Computed values

crystal & system & functional & remark & result \\
\hline
p(2×2) asymmetric-dimer reconstruction of clean Si(100) & Si atom (in C6H16NSi; bonded to 2 H and N, and to Si of the surface) of reacted SiH3(NiPr2) (split into C6H16NSi (on Si) and H (on Si)), coverage 0.85 per nm² & r2SCAN+rVV10 & other products may be lower & shortest Si–H bond 1.48 Å; Si-H bond length (max) 1.49 Å; Si–N bond length 1.89 Å; distance from Si to the surface Si atom it is bonded to 2.35 Å; vertical position with respect to the top non-H surface atom prior to adsorption 1.8 Å \\
bare (010) surface of NiSi (space group Pnma, b < a and b < c) & Si atom (bonded to 3 H, and to 2 Ni and Si of the surface) of intact adsorbed SiH3, coverage 0.89 per nm² & r2SCAN+rVV10 & the thin slab distorts; the surface is metastable, as it has a lower form; at best metastable, as a reacted form is lower & shortest Si–H bond 1.49 Å; Si-H bond length (max) 1.65 Å; shortest adsorbate–surface Si–Ni distance 2.31 Å; length of the longest bond from silicon to surface nickel 2.50 Å; distance from Si to the surface Si atom it is bonded to 2.33 Å; vertical position with respect to the top non-H surface atom prior to adsorption 1.7 Å \\